Simulation summary

Compound, Symmetry, Case, Functional, Remark, Smallest-magnitude principal value of the ¹⁷⁷Hf hyperfine tensor [MHz], Intermediate-magnitude principal value of the ¹⁷⁷Hf hyperfine tensor [MHz], ¹⁷⁷Hf HFC principal value A_ii (greatest in magnitude) [MHz]
HfO2, Pca21, "Si on Hf's site next to Ti on Hf's site, charge +1, spin 1/2, about C1 symmetry, nucleus: Hf with 7 O at 2.00 to 2.58 Å, 2.58 Å from the atom with the most spin", HSE06 hybrid DFT, "a lower, rearranged state exists; the electron may be partly the host's own; the isotropic part lacks core polarization", -5.70, -6.53, -6.73